Computed values

Calculations on SrGe2O5 in Cmce with r2SCAN yield a r.m.s. amplitude of vibration of oxygen parallel to the a axis at 298 K of 0.082 Å, an RMS atomic displacement (O, b axis, 298 K) of 0.079 Å and a r.m.s. amplitude of thermal vibration of O along the c-axis at T = 298 K of 0.084 Å.
Calculations on SrCrO4 in I41/a with r2SCAN yield a r.m.s. amplitude of thermal vibration of Sr along the c-axis at T = 298 K of 0.088 Å, a u_rms of Sr perpendicular to c at 298 K of 0.103 Å, a r.m.s. amplitude of thermal vibration of Cr along the c-axis at T = 298 K of 0.087 Å, a u_rms of Cr perpendicular to c at 298 K of 0.085 Å, a r.m.s. amplitude of thermal vibration of O along the c-axis at T = 298 K of 0.114 Å and a u_rms of O perpendicular to c at 298 K of 0.116 Å.
With r2SCAN, we obtain for Si (elemental silicon) in C2/m a r.m.s. amplitude of vibration of silicon parallel to the a axis at 298 K of 0.082 Å, an RMS atomic displacement (Si, b axis, 298 K) of 0.084 Å and a r.m.s. amplitude of thermal vibration of Si along the c-axis at T = 298 K of 0.081 Å.
With r2SCAN+rVV10, we obtain for Sr2Ag2SbP in P-6m2 a r.m.s. amplitude of thermal vibration of P along the c-axis at T = 298 K of 0.122 Å and a u_rms of P perpendicular to c at 298 K of 0.091 Å.
With r2SCAN+rVV10, we obtain for NaMg2(SO3)2(OH)·H2O in P-1 a r.m.s. amplitude of vibration of oxygen parallel to the a axis at 298 K of 0.100 Å, an RMS atomic displacement (O, b axis, 298 K) of 0.120 Å and a r.m.s. amplitude of thermal vibration of O along the c-axis at T = 298 K of 0.112 Å.
Calculations on BaRuCl6 in C2/c with r2SCAN+rVV10 yield a r.m.s. amplitude of vibration of barium parallel to the a axis at 298 K of 0.138 Å, an RMS atomic displacement (Ba, b axis, 298 K) of 0.138 Å, a r.m.s. amplitude of thermal vibration of Ba along the c-axis at T = 298 K of 0.126 Å, a r.m.s. amplitude of vibration of ruthenium parallel to the a axis at 298 K of 0.127 Å, an RMS atomic displacement (Ru, b axis, 298 K) of 0.130 Å and a r.m.s. amplitude of thermal vibration of Ru along the c-axis at T = 298 K of 0.121 Å.
With r2SCAN, we obtain for SrLaON in Pmma a r.m.s. amplitude of vibration of oxygen parallel to the a axis at 298 K of 0.094 Å, an RMS atomic displacement (O, b axis, 298 K) of 0.101 Å, a r.m.s. amplitude of thermal vibration of O along the c-axis at T = 298 K of 0.105 Å, a r.m.s. amplitude of vibration of nitrogen parallel to the a axis at 298 K of 0.099 Å, an RMS atomic displacement (N, b axis, 298 K) of 0.098 Å and a r.m.s. amplitude of thermal vibration of N along the c-axis at T = 298 K of 0.103 Å.
Calculations on CaSi2B2O8 in Pnma with r2SCAN yield a r.m.s. amplitude of vibration of calcium parallel to the a axis at 298 K of 0.086 Å, an RMS atomic displacement (Ca, b axis, 298 K) of 0.082 Å, a r.m.s. amplitude of thermal vibration of Ca along the c-axis at T = 298 K of 0.078 Å, a r.m.s. amplitude of vibration of silicon parallel to the a axis at 298 K of 0.062 Å, an RMS atomic displacement (Si, b axis, 298 K) of 0.058 Å and a r.m.s. amplitude of thermal vibration of Si along the c-axis at T = 298 K of 0.056 Å.
With r2SCAN, we obtain for cementite-type Cr3C a r.m.s. amplitude of vibration of chromium parallel to the a axis at 298 K of 0.055 Å, an RMS atomic displacement (Cr, b axis, 298 K) of 0.057 Å, a r.m.s. amplitude of thermal vibration of Cr along the c-axis at T = 298 K of 0.061 Å, a r.m.s. amplitude of vibration of carbon parallel to the a axis at 298 K of 0.060 Å, an RMS atomic displacement (C, b axis, 298 K) of 0.069 Å and a r.m.s. amplitude of thermal vibration of C along the c-axis at T = 298 K of 0.074 Å.
Calculations on CaZrN2 in R-3m with r2SCAN yield a r.m.s. amplitude of thermal vibration of Ca along the c-axis at T = 298 K of 0.064 Å, a u_rms of Ca perpendicular to c at 298 K of 0.065 Å, a r.m.s. amplitude of thermal vibration of Zr along the c-axis at T = 298 K of 0.060 Å, a u_rms of Zr perpendicular to c at 298 K of 0.060 Å, a r.m.s. amplitude of thermal vibration of N along the c-axis at T = 298 K of 0.065 Å and a u_rms of N perpendicular to c at 298 K of 0.067 Å.
With r2SCAN, we obtain for CuSbF7 in Imma a r.m.s. amplitude of vibration of fluorine parallel to the a axis at 298 K of 0.169 Å, an RMS atomic displacement (F, b axis, 298 K) of 0.190 Å and a r.m.s. amplitude of thermal vibration of F along the c-axis at T = 298 K of 0.193 Å.
Calculations on SnSe3 in P2_1/m with r2SCAN+rVV10 yield a r.m.s. amplitude of vibration of tin parallel to the a axis at 298 K of 0.122 Å, an RMS atomic displacement (Sn, b axis, 298 K) of 0.117 Å, a r.m.s. amplitude of thermal vibration of Sn along the c-axis at T = 298 K of 0.141 Å, a r.m.s. amplitude of vibration of selenium parallel to the a axis at 298 K of 0.139 Å, an RMS atomic displacement (Se, b axis, 298 K) of 0.144 Å and a r.m.s. amplitude of thermal vibration of Se along the c-axis at T = 298 K of 0.145 Å.
With r2SCAN+rVV10, we obtain for MgAl2Se4 in I-42m a r.m.s. amplitude of thermal vibration of Mg along the c-axis at T = 298 K of 0.108 Å, a u_rms of Mg perpendicular to c at 298 K of 0.121 Å, a r.m.s. amplitude of thermal vibration of Al along the c-axis at T = 298 K of 0.109 Å, a u_rms of Al perpendicular to c at 298 K of 0.100 Å, a r.m.s. amplitude of thermal vibration of Se along the c-axis at T = 298 K of 0.106 Å and a u_rms of Se perpendicular to c at 298 K of 0.104 Å.
With r2SCAN, we obtain for post-perovskite calcium iridate a r.m.s. amplitude of vibration of oxygen parallel to the a axis at 298 K of 0.070 Å, an RMS atomic displacement (O, b axis, 298 K) of 0.072 Å and a r.m.s. amplitude of thermal vibration of O along the c-axis at T = 298 K of 0.072 Å.
With r2SCAN+U, we obtain for CaZnCo2F8 in Cmmm a r.m.s. amplitude of vibration of calcium parallel to the a axis at 298 K of 0.126 Å, an RMS atomic displacement (Ca, b axis, 298 K) of 0.093 Å, a r.m.s. amplitude of thermal vibration of Ca along the c-axis at T = 298 K of 0.080 Å, a r.m.s. amplitude of vibration of zinc parallel to the a axis at 298 K of 0.094 Å, an RMS atomic displacement (Zn, b axis, 298 K) of 0.098 Å and a r.m.s. amplitude of thermal vibration of Zn along the c-axis at T = 298 K of 0.078 Å.
With r2SCAN+rVV10, we obtain for In4GeSb2Te in I-42m a r.m.s. amplitude of thermal vibration of In along the c-axis at T = 298 K of 0.129 Å, a u_rms of In perpendicular to c at 298 K of 0.129 Å, a r.m.s. amplitude of thermal vibration of Ge along the c-axis at T = 298 K of 0.119 Å, a u_rms of Ge perpendicular to c at 298 K of 0.122 Å, a r.m.s. amplitude of thermal vibration of Sb along the c-axis at T = 298 K of 0.117 Å and a u_rms of Sb perpendicular to c at 298 K of 0.118 Å.
With r2SCAN, we obtain for Ag2ZnF8 in P2_1/c a r.m.s. amplitude of vibration of silver parallel to the a axis at 298 K of 0.104 Å, an RMS atomic displacement (Ag, b axis, 298 K) of 0.113 Å, a r.m.s. amplitude of thermal vibration of Ag along the c-axis at T = 298 K of 0.100 Å, a r.m.s. amplitude of vibration of zinc parallel to the a axis at 298 K of 0.101 Å, an RMS atomic displacement (Zn, b axis, 298 K) of 0.126 Å and a r.m.s. amplitude of thermal vibration of Zn along the c-axis at T = 298 K of 0.098 Å.
With r2SCAN, we obtain for SrCaYBiO6 in P-1 a r.m.s. amplitude of vibration of oxygen parallel to the a axis at 298 K of 0.093 Å, an RMS atomic displacement (O, b axis, 298 K) of 0.094 Å and a r.m.s. amplitude of thermal vibration of O along the c-axis at T = 298 K of 0.101 Å.
With r2SCAN, we obtain for Ca2MoN3 in P-1 a r.m.s. amplitude of vibration of nitrogen parallel to the a axis at 298 K of 0.105 Å, an RMS atomic displacement (N, b axis, 298 K) of 0.094 Å and a r.m.s. amplitude of thermal vibration of N along the c-axis at T = 298 K of 0.102 Å.
With r2SCAN+rVV10, we obtain for MgCdSn2P4 in I-4 a r.m.s. amplitude of thermal vibration of P along the c-axis at T = 298 K of 0.101 Å and a u_rms of P perpendicular to c at 298 K of 0.099 Å.
Calculations on MgCoP4O12 in C2/c with r2SCAN+U yield a r.m.s. amplitude of vibration of phosphorus parallel to the a axis at 298 K of 0.074 Å, an RMS atomic displacement (P, b axis, 298 K) of 0.070 Å, a r.m.s. amplitude of thermal vibration of P along the c-axis at T = 298 K of 0.077 Å, a r.m.s. amplitude of vibration of oxygen parallel to the a axis at 298 K of 0.097 Å, an RMS atomic displacement (O, b axis, 298 K) of 0.101 Å and a r.m.s. amplitude of thermal vibration of O along the c-axis at T = 298 K of 0.099 Å.
With r2SCAN, we obtain for LaHfSbO6 in P-31c a r.m.s. amplitude of thermal vibration of O along the c-axis at T = 298 K of 0.091 Å and a u_rms of O perpendicular to c at 298 K of 0.086 Å.
With r2SCAN, we obtain for CaWO4 (calcium wolframate) in I4_1/a a r.m.s. amplitude of thermal vibration of Ca along the c-axis at T = 298 K of 0.083 Å, a u_rms of Ca perpendicular to c at 298 K of 0.086 Å, a r.m.s. amplitude of thermal vibration of W along the c-axis at T = 298 K of 0.087 Å, a u_rms of W perpendicular to c at 298 K of 0.071 Å, a r.m.s. amplitude of thermal vibration of O along the c-axis at T = 298 K of 0.098 Å and a u_rms of O perpendicular to c at 298 K of 0.096 Å.
With r2SCAN, we obtain for Al2GeO4 in Ama2 a r.m.s. amplitude of vibration of aluminum parallel to the a axis at 298 K of 0.077 Å, an RMS atomic displacement (Al, b axis, 298 K) of 0.086 Å, a r.m.s. amplitude of thermal vibration of Al along the c-axis at T = 298 K of 0.072 Å, a r.m.s. amplitude of vibration of germanium parallel to the a axis at 298 K of 0.086 Å, an RMS atomic displacement (Ge, b axis, 298 K) of 0.087 Å and a r.m.s. amplitude of thermal vibration of Ge along the c-axis at T = 298 K of 0.083 Å.
With r2SCAN, we obtain for Rb3MgH5 in I4/mcm a r.m.s. amplitude of thermal vibration of Rb along the c-axis at T = 298 K of 0.172 Å, a u_rms of Rb perpendicular to c at 298 K of 0.168 Å, a r.m.s. amplitude of thermal vibration of Mg along the c-axis at T = 298 K of 0.130 Å, a u_rms of Mg perpendicular to c at 298 K of 0.153 Å, a r.m.s. amplitude of thermal vibration of H along the c-axis at T = 298 K of 0.239 Å and a u_rms of H perpendicular to c at 298 K of 0.246 Å.
With r2SCAN, we obtain for Ca3Al2As4 in Pnnm a r.m.s. amplitude of vibration of calcium parallel to the a axis at 298 K of 0.129 Å, an RMS atomic displacement (Ca, b axis, 298 K) of 0.098 Å, a r.m.s. amplitude of thermal vibration of Ca along the c-axis at T = 298 K of 0.092 Å, a r.m.s. amplitude of vibration of aluminum parallel to the a axis at 298 K of 0.097 Å, an RMS atomic displacement (Al, b axis, 298 K) of 0.087 Å and a r.m.s. amplitude of thermal vibration of Al along the c-axis at T = 298 K of 0.090 Å.
Calculations on KCuHfS3 in Cmcm with r2SCAN yield a r.m.s. amplitude of vibration of hafnium parallel to the a axis at 298 K of 0.076 Å, an RMS atomic displacement (Hf, b axis, 298 K) of 0.100 Å, a r.m.s. amplitude of thermal vibration of Hf along the c-axis at T = 298 K of 0.087 Å, a r.m.s. amplitude of vibration of sulfur parallel to the a axis at 298 K of 0.085 Å, an RMS atomic displacement (S, b axis, 298 K) of 0.095 Å and a r.m.s. amplitude of thermal vibration of S along the c-axis at T = 298 K of 0.087 Å.
Calculations on Cd2TeSe in P-4m2 with r2SCAN+rVV10 yield a r.m.s. amplitude of thermal vibration of Cd along the c-axis at T = 298 K of 0.154 Å, a u_rms of Cd perpendicular to c at 298 K of 0.153 Å, a r.m.s. amplitude of thermal vibration of Te along the c-axis at T = 298 K of 0.130 Å, a u_rms of Te perpendicular to c at 298 K of 0.134 Å, a r.m.s. amplitude of thermal vibration of Se along the c-axis at T = 298 K of 0.136 Å and a u_rms of Se perpendicular to c at 298 K of 0.129 Å.
Calculations on B13C2 in R-3m with r2SCAN yield a r.m.s. amplitude of thermal vibration of B along the c-axis at T = 298 K of 0.060 Å, a u_rms of B perpendicular to c at 298 K of 0.060 Å, a r.m.s. amplitude of thermal vibration of C along the c-axis at T = 298 K of 0.058 Å and a u_rms of C perpendicular to c at 298 K of 0.054 Å.
With r2SCAN+U, we obtain for Mg5VO6 in C2/m a r.m.s. amplitude of vibration of oxygen parallel to the a axis at 298 K of 0.063 Å, an RMS atomic displacement (O, b axis, 298 K) of 0.063 Å and a r.m.s. amplitude of thermal vibration of O along the c-axis at T = 298 K of 0.063 Å.
With r2SCAN, we obtain for stannite Cu2ZnGeS4 in I-42m a r.m.s. amplitude of thermal vibration of Cu along the c-axis at T = 298 K of 0.116 Å, a u_rms of Cu perpendicular to c at 298 K of 0.118 Å, a r.m.s. amplitude of thermal vibration of Zn along the c-axis at T = 298 K of 0.107 Å, a u_rms of Zn perpendicular to c at 298 K of 0.102 Å, a r.m.s. amplitude of thermal vibration of Ge along the c-axis at T = 298 K of 0.082 Å and a u_rms of Ge perpendicular to c at 298 K of 0.083 Å.
Calculations on CdAlSbS in R3m with r2SCAN+rVV10 yield a r.m.s. amplitude of thermal vibration of S along the c-axis at T = 298 K of 0.101 Å and a u_rms of S perpendicular to c at 298 K of 0.114 Å.